crystal, system, method, remark, "log10 of the net rate per site in s⁻¹ at 150 °C, for this reaction in the absence of competing ones", "log10 of the net rate per site in s⁻¹ at 250 °C, for this reaction in the absence of competing ones", "log10 of the net rate per site in s⁻¹ at 350 °C, for this reaction in the absence of competing ones"
methyl-functionalized amorphous SiO2 (model of SiOCH) with 2.8 Si-CH3/nm² and 1.4 OH/nm², "reaction C-H* + RuO4 → C-(RuO4·H)* at a full inhibitor layer of acetic acid (bound by AcOH + OH* → C2H3O2* + H2O; 0.7 per nm²), 1.45 nm² supercell, gas pressure 10 Pa", transition-state theory on r2SCAN+rVV10, "not checked against measurements; one patch of a glass that a learned potential made; the product can fall back, so it assumes a further step that takes 1 s; the slab may have a lower form; with estimated vibrations", -8.2, -6.6, -6.4